crystal; space group; method; formation energy [eV/atom]
trigonal CsDyMnBr6 (cesium dysprosium manganese bromide); P312, trigonal; r²SCAN+U+rVV10; -1.8
orthorhombic HfNb2C3 (hafnium niobium carbide); Immm, orthorhombic; r2SCAN; -0.8
Tl2CaMgCl6; C2/m; r²SCAN+rVV10; -2.0
tetragonal Hf-Ru-Zn compound Hf2RuZn; P4/mmm, tetragonal; r2SCAN; -0.5
monoclinic Cu3TiO4 (copper titanium oxide); C2/m, monoclinic; r²SCAN+U; -1.6
orthorhombic Rh2NiGe (rhodium nickel germanide); Fmmm, orthorhombic; r2SCAN; -0.3
tetragonal Th2Ge (thorium germanide); I4/mcm, tetragonal; r2SCAN; -0.6
Ni8Al2Sn; C2/m; r2SCAN; -0.3
trigonal Fe5Si (iron silicide); P-3m1, trigonal; r2SCAN; -0.2
RbK2NpF6; P21/c; r2SCAN; -3.4
MgNi2Al; Fm-3m; r2SCAN; -0.4
monoclinic MnGa2Br6Cl2; C2/m, monoclinic; r²SCAN+U+rVV10; -1.1
tetragonal Rb3Re2NCl10; I4/mmm, tetragonal; r²SCAN+rVV10; -1.5
Pt3Ag2; Cm; r2SCAN; 0.0
orthorhombic ordered Cs0.6Na0.4Cl; Immm, orthorhombic; r²SCAN+rVV10; -2.2
orthorhombic Rh2ZrGe (rhodium zirconium germanide); Cmcm, orthorhombic; r2SCAN; -0.9
tetragonal La2Ni3IrSb4 (lanthanum nickel iridium antimonide); P-4m2, tetragonal; r2SCAN; -0.7
tetragonal Y-Rh-Bi compound YRh2Bi; P4/mmm, tetragonal; r2SCAN; -0.6
tetragonal La-Ag compound La4Ag; I4/m, tetragonal; r2SCAN; -0.1
monoclinic CaAgF6 (calcium silver fluoride); C2/m, monoclinic; r2SCAN; -2.2
triclinic C13H15N3O5; P-1, triclinic; r²SCAN+rVV10; -0.4
orthorhombic NiIrSi (nickel iridium silicide); Pnma, orthorhombic; r2SCAN; -0.5
Sr2LuFeO6; Fm-3m; r²SCAN+U; -2.7
tetragonal Zn2AsBr; I-42d, tetragonal; r²SCAN+rVV10; -0.5
tetragonal Sr2Pd4SnSi3 (strontium palladium tin silicide); P-4m2, tetragonal; r2SCAN; -0.7
Rb3Tl3PbCl8; R-3m; r²SCAN+rVV10; -1.7
monoclinic Li5PuO6 (lithium plutonium oxide); C2/m, monoclinic; r²SCAN+U; -2.3
monoclinic Hg2(HF2)F4; C2/m, monoclinic; r2SCAN; -1.4
Mn2Pd3Sn; C2/m; r2SCAN; -0.5
monoclinic Ni-Rh-Pt compound NiRh3Pt; C2/m, monoclinic; r2SCAN; 0.0
orthorhombic KBeMnSe3 (potassium beryllium manganese selenide); Cmcm, orthorhombic; r2SCAN; -1.0
monoclinic CdCoP4O12; C2/c, monoclinic; r²SCAN+U; -2.3